DFT results

Q: What does r²SCAN+U give for monoclinic Ta6Fe2Ba3O21 (C2/c)?
A: The average volume per atom is 13.5 Å³ per atom.

Q: What does r²SCAN give for Ni2RuIrAl4 (R-3m)?
A: The average volume per atom is 12.7 Å³ per atom.

Task: estimate the r²SCAN result for tetragonal Y4NS3 (I4/mmm).
Answer: average volume per atom 19.7 Å³ per atom

Task: estimate the r²SCAN result for orthorhombic Rh7La3P2 (Cmmm).
Answer: average volume per atom 18.0 Å³ per atom

Q: What does r²SCAN+rVV10 give for orthorhombic Cs5AuO5C (Pmm2)?
A: The average volume per atom is 27.2 Å³ per atom.

Task: estimate the r²SCAN result for trigonal NpKRbF6 (P-31c).
Answer: average volume per atom 22.0 Å³ per atom

Q: What does r²SCAN+rVV10 give for Cs3K2AuAs2 (R-3m)?
A: The average volume per atom is 35.4 Å³ per atom.

Task: estimate the r²SCAN result for monoclinic ordered Ba2.5Sr0.5Au2 (C2/m).
Answer: average volume per atom 43.2 Å³ per atom

Task: estimate the r²SCAN+rVV10 result for tetragonal ordered Rb0.5K1.5S (P-4m2).
Answer: average volume per atom 34.5 Å³ per atom

Q: What does r²SCAN give for tetragonal Ga4PtRh3Sr2 (P-4m2)?
A: The average volume per atom is 19.1 Å³ per atom.

Q: What does r²SCAN+rVV10 give for CH6CdCl3N3 (Pnma)?
A: The average volume per atom is 14.6 Å³ per atom.

Task: estimate the r²SCAN+rVV10 result for triclinic Ag3CsCl6 (P1).
Answer: average volume per atom 25.4 Å³ per atom

Task: estimate the r²SCAN result for Cr2IrB2 (Immm).
Answer: average volume per atom 10.6 Å³ per atom

Q: What does r²SCAN give for hexagonal Rh3Y2Ge (P63/mmc)?
A: The average volume per atom is 17.6 Å³ per atom.

Q: What does r²SCAN+rVV10 give for orthorhombic CsPOS2 (Immm)?
A: The average volume per atom is 28.6 Å³ per atom.

Task: estimate the r²SCAN result for tetragonal Cu3Ba2O4F2 (I4/mmm).
Answer: average volume per atom 14.7 Å³ per atom

Task: estimate the r²SCAN result for hexagonal Al3AuSr3Ge2 (P-62m).
Answer: average volume per atom 23.4 Å³ per atom

Q: What does r²SCAN give for hexagonal GaTi4C2As (P-6m2)?
A: The average volume per atom is 13.5 Å³ per atom.

Task: estimate the r²SCAN+rVV10 result for PoCl (C2/m).
Answer: average volume per atom 30.6 Å³ per atom

Q: What does r²SCAN give for trigonal NiCdIO6 (P-31c)?
A: The average volume per atom is 11.9 Å³ per atom.

Task: estimate the r²SCAN+rVV10 result for triclinic MnRb2Se2S (P-1).
Answer: average volume per atom 31.2 Å³ per atom

Task: estimate the r²SCAN result for cubic FeMn2Ti (F-43m).
Answer: average volume per atom 13.1 Å³ per atom

Task: estimate the r²SCAN result for orthorhombic PtPd2Ni2 (Immm).
Answer: average volume per atom 13.4 Å³ per atom

Task: estimate the r²SCAN result for monoclinic LaSbO4 (P21/c).
Answer: average volume per atom 13.8 Å³ per atom